First-principles data

formula & space group & system & method & remark & result & observed \\
\hline
tetragonal InCd2AgSe4 & I-42m & Ga at the In position, 1 out of 4 & revPBE0 & - & calculated largest gap near E_F 1.922 eV; calculated highest occupied to lowest unoccupied eigenvalue gap 1.922 eV & - \\
K2H2MnOF5 & P21/m & N substituting for O, 1 in 4 & HSEsol & not the ground state & calculated largest gap near E_F 2.404 eV; calculated highest occupied to lowest unoccupied eigenvalue gap 2.404 eV; net spin magnetic moment per cell 17 μ_B; maximum site-projected spin moment 3.440 μ_B & - \\
Na2AgCl3 & C2/m & - & GW (G₀W₀@HSE06) & - & calculated largest gap near E_F 5.175 eV; calculated highest occupied to lowest unoccupied eigenvalue gap 5.175 eV & - \\
rhombohedral CoAuS2 & R-3m & - & HSE & - & calculated largest gap near E_F 1.250 eV; calculated highest occupied to lowest unoccupied eigenvalue gap 1.250 eV & - \\
rhombohedral barium bismuth oxide & - & Au at the Bi position (site 2 of 2), 1 out of 6 & DFT-LDA & - & calculated largest gap near E_F 0.431 eV; calculated highest occupied to lowest unoccupied eigenvalue gap 0.374 eV & - \\
Tl2ZrSe3 & P21/m & neutral Ar interstitial, 24-atom cell & HSE & - & calculated largest gap near E_F 1.147 eV; calculated highest occupied to lowest unoccupied eigenvalue gap 1.147 eV & - \\
trigonal ZnHg2Cd3S6 & P3m1 & Cl at the S position (next to 4 Cd), 1 out of 18 & HSE & - & calculated largest gap near E_F 0.952 eV; calculated highest occupied to lowest unoccupied eigenvalue gap 0.000 eV & - \\
rhombohedral TlRbBr3 & R-3 & neutral Tl vacancy (site 1 of 2), 40-atom simulation cell & vdW-DF2 & doubtful: the result may have an error that comes from the set-up or the analysis & calculated largest gap near E_F 0.721 eV & - \\
Ca2MnSe3 & Cmcm & - & HSE & - & calculated largest gap near E_F 2.424 eV; calculated highest occupied to lowest unoccupied eigenvalue gap 2.424 eV; maximum site-projected spin moment 4.390 μ_B & - \\
orthorhombic Cd2MgSeTe2 & Imm2 & Hg at the Cd position (next to 2 Se and 2 Te), 1 out of 10 & GGA-PBEsol & - & calculated largest gap near E_F 0.842 eV; calculated highest occupied to lowest unoccupied eigenvalue gap 0.842 eV & - \\
Cd4HgSSe4 & Imm2 & neutral Se interstitial, 30-atom cell & HSE & - & calculated largest gap near E_F 1.215 eV; calculated highest occupied to lowest unoccupied eigenvalue gap 1.215 eV & - \\
cubic Sr4As2Te & Fd-3m & - & HSE12 & - & calculated largest gap near E_F 2.082 eV; calculated highest occupied to lowest unoccupied eigenvalue gap 2.082 eV; Voigt–Reuss–Hill shear modulus 7.76 GPa; Young's modulus E in the Hill approximation 21.41 GPa; single-crystal elastic constant C11 35.01 GPa; single-crystal elastic constant C12 26.87 GPa & - \\
SnGe3SeTe3 & Pm & - & HSE & - & calculated largest gap near E_F 0.713 eV; calculated highest occupied to lowest unoccupied eigenvalue gap 0.713 eV & - \\
orthorhombic MgAl2O4 (magnesium aluminium oxide) & Cmcm & Zn at the Al position, 1 out of 20 & r²SCAN & - & calculated largest gap near E_F 5.769 eV; calculated highest occupied to lowest unoccupied eigenvalue gap 0.204 eV & - \\
tetragonal Ga2InAs3 & P-4m2 & - & DD-r²SCANH & - & calculated largest gap near E_F 0.805 eV; calculated highest occupied to lowest unoccupied eigenvalue gap 0.805 eV & - \\
Al2TaNbO8 & Cm & P substituting for O (site 6 of 8), 12.5% P & WC & doubtful: the cells may differ in a second way, such as a distortion that only some of them made, so their differences needn't come from the stated change & calculated largest gap near E_F 0.447 eV; calculated highest occupied to lowest unoccupied eigenvalue gap 0.000 eV & - \\
monoclinic Au2AgCsSe2 & C2/m & neutral Cs vacancy, 36-atom simulation cell & GGA-PBEsol & - & calculated largest gap near E_F 1.385 eV; calculated highest occupied to lowest unoccupied eigenvalue gap 0.000 eV & - \\
monoclinic SnIn2Mg3O8 & Cm & - & HSE & - & calculated largest gap near E_F 3.080 eV; calculated highest occupied to lowest unoccupied eigenvalue gap 3.080 eV & - \\
trigonal Sn2ZrHf2Se10 & P-3m1 & S at the Se position (site 5 of 5), 1 out of 30 & r²SCAN0 & - & calculated largest gap near E_F 2.007 eV; calculated highest occupied to lowest unoccupied eigenvalue gap 2.007 eV & - \\
rhombohedral perovskite lanthanum aluminium oxide & - & Hf at the Al position, 1 out of 8 & WC & - & calculated largest gap near E_F 3.898 eV; calculated highest occupied to lowest unoccupied eigenvalue gap 0.000 eV & undoped LaAlO3 (perovskite, R-3c): band gap = 5.6 eV \\
GaNbO4 & I-4 & Ge substituting for Ga, 1 in 4 & HSE & - & calculated largest gap near E_F 4.559 eV; calculated highest occupied to lowest unoccupied eigenvalue gap 1.242 eV; net spin magnetic moment per cell 1 μ_B; maximum site-projected spin moment 0.286 μ_B & - \\
tetragonal CuBaAsS4 & I-4 & Se at the S position, Se doping level: 3.12% & DD-r²SCANH & doubtful: the k-mesh, or the interpolation on it, may be too coarse & calculated largest gap near E_F 2.366 eV; calculated highest occupied to lowest unoccupied eigenvalue gap 2.366 eV & - \\
rhombohedral MnPbMg2O6 & R3 & Sb at the Pb position, 1 out of 4 & HSE & doubtful: the run may have ended in a false, metastable or unconverged electronic or spin state & calculated largest gap near E_F 1.694 eV; maximum site-projected spin moment 3.301 μ_B & - \\
monoclinic Pb4MgS4Se & Cm & Te at the S position (site 4 of 4), 1 out of 12 & HSE & - & calculated largest gap near E_F 0.980 eV; calculated highest occupied to lowest unoccupied eigenvalue gap 0.980 eV & - \\
KZnB3O6 & P-1 & Bi substituting for Zn, 1 in 4 & GW (G₀W₀@r²SCAN) & doubtful & calculated largest gap near E_F 3.496 eV & - \\
α-calcium difluoride & - & Co at the Ca position, 1 out of 8 & r²SCAN & doubtful & calculated largest gap near E_F 2.954 eV & undoped CaF2 (Fm-3m): band gap = 12.0 eV (298 K) \\
orthorhombic ZnGeN2 & Pna21 & F substituting for N (site 1 of 2), 1 in 16 & revM06 & - & calculated largest gap near E_F 4.901 eV; calculated highest occupied to lowest unoccupied eigenvalue gap 4.901 eV & undoped ZnGeN2 (Pna21): band gap = 3.2 eV \\
monoclinic ScNa2SbTe4 & P2/m & Sn at the Sb position, 1 out of 4 & SCAN+rVV10 & - & calculated largest gap near E_F 0.971 eV; calculated highest occupied to lowest unoccupied eigenvalue gap 0.000 eV & - \\
monoclinic In2Si2O7 (indium pyrosilicate) & C2/m & Nb at the In position, 1 out of 6 & GGA-PBEsol & doubtful: the moment doesn't fit the electron count, so bands are partly filled on this k-mesh & calculated largest gap near E_F 2.822 eV; calculated highest occupied to lowest unoccupied eigenvalue gap 0.000 eV & - \\
monoclinic Zn2CdO3 & Pm & N at the O position (site 4 of 6), N doping level: 8.33% & DD-r²SCANH & - & calculated largest gap near E_F 1.681 eV; calculated highest occupied to lowest unoccupied eigenvalue gap 1.681 eV; net spin magnetic moment per cell 1 μ_B; maximum site-projected spin moment 0.649 μ_B & - \\
monoclinic Sb2SSeI2 & Pm & Br at the S position, 1 out of 4 & rVV10 & - & calculated largest gap near E_F 0.781 eV; calculated highest occupied to lowest unoccupied eigenvalue gap 0.000 eV & - \\
trigonal Ga3P2As & P3m1 & neutral native Ga interstitial, 48-atom simulation cell & BLYP+D3(BJ) & - & calculated largest gap near E_F 0.933 eV; calculated highest occupied to lowest unoccupied eigenvalue gap 0.000 eV & - \\